{"formula": "Zr2PS2", "sg": "R-3m", "case": "C incorporated on the S sublattice (CS), 1 in every 14 substituted", "xc": "rVV10", "DOS near EF (about ±0.4 eV) [states/eV per atom]": 0.292}
{"formula": "phi-AgIn2", "sg": "I4/mcm", "case": "Al substituting for Ag, 1 in 8", "xc": "SG4", "DOS near EF (about ±0.4 eV) [states/eV per atom]": 0.363}
{"formula": "A15 Mo3Ge", "xc": "DFT-LDA", "DOS near EF (about ±0.4 eV) [states/eV per atom]": 0.518}
{"formula": "Ti2GaC MAX phase", "sg": "P63/mmc", "case": "Ta substituting for Ti, 1 in 16", "xc": "r²SCAN", "DOS near EF (about ±0.4 eV) [states/eV per atom]": 0.346}